First-principles data

rhombohedral ScAl₅N₆ (space group R3, no. 146) (+2% (112̄0) biaxial strain) was studied in LDA, where its electron effective mass m* equals 0.88 m_e.
tetragonal BaSrHf₂O₆ (space group P4/mmm, no. 123) (+2% axial strain along [001] at fixed cross-section) was studied in PBEsol, where its electron effective mass m* equals 0.48 m_e.
Within r²SCAN, trigonal Ga₂InP₃ (space group P3m1, no. 156) (-2.25% (0001) biaxial strain) (remark: doubtful) is found to have an electron effective mass m* of 0.37 m_e.
monoclinic YInSi₂O₇ (space group C2, no. 5) was studied in PBEsol, where its electron effective mass m* equals 0.46 m_e.